First-principles data

* AlGa3Sb3N (Pmm2): HSE06 (remark: without LO-TO splitting) ω_max(Γ) 516 1/cm
* Si3C2 (Cm), under biaxial strain of +1.6% in the (001) plane: PBEsol (remark: without LO-TO splitting) ω_max(Γ) 961 1/cm
* Ga2Pd3 (I4/mmm): HSE06 (remark: without LO-TO splitting) ω_max(Γ) 196 1/cm
* ordered Ge2.5Sn1.5C3 (Cm): r²SCAN (remark: without LO-TO splitting) ω_max(Γ) 1323 1/cm
* Ni2PtSi3 (P4/mmm): HSE06 (remark: without LO-TO splitting) ω_max(Γ) 348 1/cm
* kotulskite (PdTe) (P63/mmc), -2.25% uniaxial strain along [0001]: HISS (remark: without LO-TO splitting) ω_max(Γ) 205 1/cm
* Ca2HgCuP2 (P-6m2): r²SCAN (remark: without LO-TO splitting) ω_max(Γ) 325 1/cm
* L12 Pt3Ag (Pm-3m), +1.6% uniaxial strain along [001]: PET-OMat-S (machine-learned potential) (remark: without LO-TO splitting) ω_max(Γ) 187 1/cm
* ordered Cd0.8Zn0.2S0.2Te0.8 (R3m): Stillinger-Weber (force field) (remark: without LO-TO splitting) ω_max(Γ) 337 1/cm
* In4N2PAs (Pm), +4.5% shear strain between [010] and [001]: PBEsol (remark: without LO-TO splitting) ω_max(Γ) 491 1/cm
* HfRb2Br4I2 (C2/m), at the lattice parameters of Rb2TiBr4I2: PET-OMat-S (machine-learned potential) (remark: without LO-TO splitting) ω_max(Γ) 190 1/cm
* ordered ZrTa0.5Nb0.5Ge (P-4m2): PET-MAD-S 1.6 (machine-learned potential) (remark: without LO-TO splitting) ω_max(Γ) 240 1/cm
* layered antiperovskite Na4OI2: PBEsol (remark: without LO-TO splitting) ω_max(Γ) 366 1/cm
* Zn5CdS4Se2 (P3m1): Stillinger-Weber (force field) (remark: without LO-TO splitting) ω_max(Γ) 455 1/cm
* cobalt monoboride (Pnma), under +3% shear between [001] and [010]: PBEsol (remark: without LO-TO splitting) ω_max(Γ) 730 1/cm
* In2AlAs2Sb (I-4m2), at 6 GPa: PBEsol (remark: without LO-TO splitting) ω_max(Γ) 364 1/cm